Task: estimate the r2SCAN ΔSCF on r2SCAN+rVV10 geometries result for a C atom (bonded to H and 2 C, and to Ga of the surface) of intact adsorbed acetylacetone (enol) on clean GaN(10$\bar{1}$0) (coverage 1.01 × 10¹⁴ cm⁻²) (remark: its lab check passed, but had no case like this; at best metastable, as a reacted form is lower).
Answer: core-level C 1s binding energy (from the vacuum level of the adsorbate-free surface, calibrated to one measured line) 289.23 eV

Q: What does LAK on r2SCAN geometries give for a metal with a share of the trapped electrons at interstitial H (charge -1; with two electrons trapped on metals) in amorphous In-Ga-O with In:Ga = 2:1 (remark: such values missed their lab check; a learned potential made the glass; most sites may ionize in a larger cell; some sites aren't minima in HSE06; most sites include a lasting rearrangement of the glass; most sites are probably less stable than at charge +1)?
A: The size of the quadrupole coupling C_Q of ⁷¹Ga (mean over 10 sites where that is Ga) is 18.4 MHz, the size of the quadrupole coupling C_Q of ⁷¹Ga (lowest of 10 sites where that is Ga) is 6.5 MHz, the size of the quadrupole coupling C_Q of ⁷¹Ga (highest of 10 sites where that is Ga) is 32.6 MHz and the scatter (1σ) of the size of the quadrupole coupling C_Q of ⁷¹Ga (over 10 sites where that is Ga) is 8.8 MHz.

Q: What does LAK with a full core hole on r2SCAN geometries give for a hydroxyl's O at interstitial H (charge +1) in amorphous In-Zn-O with In:Zn = 1:5 (remark: such values missed their lab check; a learned potential made the glass; some sites include a lasting rearrangement of the glass)?
A: The shift of the centroid of the O K-edge absorption (relative to the same atom without the defect, mean over 27 sites) is 1.08 eV, the shift of the centroid of the O K-edge absorption (relative to the same atom without the defect, lowest of 27 sites) is 0.63 eV, the shift of the centroid of the O K-edge absorption (relative to the same atom without the defect, highest of 27 sites) is 1.49 eV, the scatter (1σ) of the shift of the centroid of the O K-edge absorption (over 27 sites) is 0.24 eV, the shift of the centroid of the O K-edge absorption (relative to the same atom without the defect, mean over the 6 sites where it's bonded to 1 In and 2 Zn) is 1.16 eV and the shift of the centroid of the O K-edge absorption (relative to the same atom without the defect, mean over the 19 sites where it's bonded to 3 Zn) is 1.04 eV.

Task: estimate the rev-vdW-DF2 result for one Pd atom adsorbed on Si(111) with each topmost Si atom capped by a single H (remark: the same calculation in r2SCAN+rVV10 missed its lab check on barriers; the adatom is metastable, as it's lower once it enters or rearranges the surface; it lies within the top layers, so is no ordinary adatom; the saddle lies beneath the surface).
Answer: hopping diffusion barrier in the easiest direction 0.142 eV

Q: What does DD-r2SCAN give for vanadium (V, which isn't a vacancy) on Si's site in 3C-SiC (F-43m) (in its lowest form at each charge) (remark: not checked against measurements)?
A: The relaxation volume (charge 0) is 3.8 Å³, the slope of the formation energy with tensile biaxial strain in the (001) plane (charge 0, minimum over orientations) is -90 meV/%, the slope of the formation energy with tensile biaxial strain in the (001) plane (charge 0, maximum over orientations) is -47 meV/%, the slope of the formation energy with tensile strain under uniaxial stress along [110] (charge 0, minimum over orientations) is -48 meV/% and the slope of the formation energy with tensile strain under uniaxial stress along [110] (charge 0, maximum over orientations) is -25 meV/%.

Q: What does PBEsol ΔSCF on HSE06 geometries give for an O atom (bonded to 4 Hf at 2.18 to 2.23 Å; 3.1 Å from the defect's centre; 2.6 Å into the monoclinic HfO2 from the interface) at an O vacancy (charge 0; 0.8 Å into the monoclinic HfO2 from the interface) in a stack of m-HfO$_2$(001)/a-SiO$_2$ heterostructure (remark: atoms' shifts narrowly missed their lab check; one small model of the interface)?
A: The core-level O 1s binding-energy shift (relative to the mean line inside the monoclinic HfO2 without the defect) is 0.03 eV, the initial-state part of the O 1s shift (relative to the mean line inside the monoclinic HfO2 without the defect) is 0.02 eV and the final-state (screening) part of the O 1s shift (relative to the mean line inside the monoclinic HfO2 without the defect) is 0.01 eV.

Task: estimate the DFT-r2SCAN result for an ordered alloy with Si on 1 of 16 Cu sites in Cu (Fm-3m) (neutral Cu15Si cell of symmetry Im-3m, in tension along [110], other stresses relaxed).
Answer: transverse strain (perpendicular to the load and to [001], at 1% tensile strain) 0.1 %, transverse strain (perpendicular to the load and to [001], at 2.5% tensile strain) 0.4 %, transverse strain (perpendicular to the load and to [001], at 5% tensile strain) 1.0 %, transverse strain (perpendicular to the load and to [001], at 6.2% tensile strain) 1.3 %, transverse strain (perpendicular to the load and to [001], at 6.9% tensile strain) 1.5 % and transverse strain (perpendicular to the load and to [001], at 7.5% tensile strain) 1.8 %

Task: estimate the ωB97X-D3(BJ) result for the transition state of the gas-phase reaction Ti(N(CH3)2)4 + SiH3NHSiH3 → Ti(N(SiH3)2)(N(CH3)2)3 + HN(CH3)2 (singlet path, step 2 of 2; second reactant: a molecular model of an imide bridge; surface modeled: silicon nitride).
Answer: H-N distance (bond that the reaction forms) 1.12 Å and H-N Mayer bond order (bond that the reaction forms) 0.70